rev-vdW-DF2 run on LaYO3 (P3m1), (11-20) surface, 7.6 Å film finished: surface energy σ = 1.3 J/m^2
DFT (PBE) run on tetragonal Cr2 Mo1 N2 Nb1(110) surface (P4mm), film 6.4 angstroms in thickness (remark: doubtful) finished: surface energy σ = 2.0 J/m^2